crystal, space group, system, method, workfunction [eV]
Dy4HgS2, Cmcm, (012)-oriented surface, r²SCAN, 3.7
MgZr2Ag, P4/mmm, (111) surface, r²SCAN, 4.1
RbIn4, I4/mmm, (100)-oriented surface, r²SCAN, 3.4
SrPd4Si, Pnma, (001) surface, r²SCAN, 3.4